Computed values

crystal & symmetry & system & functional & result \\
\hline
orthorhombic As1 Ga6 P5 & Pmm2, no. 25 & - & LDA & formation energy from the elements -0.41 eV/atom \\
orthorhombic Nb1 W2 & Cmcm, no. 63 & -2.4% (100) biaxial strain & LDA & V/N 15.5 Å3/atom \\
monoclinic O8 P2 Sr1 Zr1 & C2/m, no. 12 & - & SevenNet-l3i5 (machine-learned potential) & V/N 14.6 Å3/atom \\
stannite copper zinc germanium selenide & I$\bar{4}$2m, no. 121 & +3.6% [001]/[100] shear strain & PBEsol & wavenumber of the lowest-lying optical phonon at the Brillouin zone centre (negative if imaginary) 58.71 cm-1 \\